Calculated properties

When Ti2GaC (R-3m) is calculated with PET-MAD-S 1.6 (machine-learned potential), the elastic modulus C44 is 91.03 GPa, the polycrystalline Poisson's ratio ν (Hill average) is 0.212, the polycrystalline P-wave velocity is 7.081 km s⁻¹, the polycrystalline transverse sound velocity is 4.280 km s⁻¹ and the θ_D from the mean sound velocity is 589.7 K.

We ran PET-MAD-S 1.6 (machine-learned potential) on Sc2Ti2Ge2N (I4/mmm) and found that its elastic modulus C44 is 49.76 GPa, its polycrystalline Poisson's ratio ν (Hill average) is 0.286, its polycrystalline P-wave velocity is 6.137 km s⁻¹, its polycrystalline transverse sound velocity is 3.359 km s⁻¹ and its θ_D from the mean sound velocity is 438.3 K.